DFT results

crystal	space group	case	theory	remark	result
tantalum(IV) carbide	Fm-3m, cubic	-	PBEsol on rescaled r2SCAN geometries	not checked against measurements	bulk ballistic G/A along [100] (T = 300 K) 0.951 ×10¹⁵ S/m²
F-terminated m-ZrO2(-111) (18.0 F nm⁻²)	-	reaction Zr* + 4 F* + 3 H2(g) → Zr vacancy + ZrH3F(g) + 3 HF(g) at a top Zr atom (originally bonded to 6 F; already out on the surface, 6.4 Å from its lattice site), restructured surface, 1.33 nm² supercell	rev-vdW-DF2//r2SCAN+rVV10	r2SCAN+rVV10 missed its lab check on which materials etch; the surface has many rebuilt forms, and lower ones may exist; the surface is metastable, as it has a lower form	overall ΔE per removed atom 9.01 eV
SiHMe3 adsorbed on Ge(100)-(2×1), with one OH and one H on each dimer, and every OH on the same side of the row	-	coverage 0.78 per nm², reacted: split into SiC3H10O (with OH from the surface, unbound) and H (on Ge), 1 Si-H bond opened	HSE06-D3//r2SCAN+rVV10	not checked against measurements; other products may be lower	reactive adsorption energy from the gas (negative if exothermic) -1.50 eV
lone Ru adatom at an A step (square microfacet) of Ru(0001), with Ni at every third step-edge site	-	-	transition-state theory on PBEsol	the same calculation in r2SCAN+rVV10 missed its lab check on barriers; functionals disagree on its spin; the added element's arrangement is assumed	hop-over (roll-over) step-descent rate per path at 25 °C 0.00014 s⁻¹; hop-over (roll-over) step-descent rate per path at 100 °C 0.27 s⁻¹; hop-over (roll-over) step-descent rate per path at 250 °C 1500 s⁻¹; hop-over (roll-over) step-descent rate per path at 400 °C 170000 s⁻¹